Calculated properties

Bi₂CaMg₂ in P3̄m1, Sn-for-Bi substitution (Sn_Bi), on 1 of 12 sublattice sites | DFT-r2SCAN | calculated widest gap near the Fermi level 0.995 eV | calculated gap between filled and empty levels 0.000 eV
Al₂BiLuO₆ in R3, Ge-for-Bi substitution (Ge_Bi), on 1 of 4 sublattice sites | DFT-r2SCAN | calculated widest gap near the Fermi level 1.862 eV | calculated gap between filled and empty levels 0.973 eV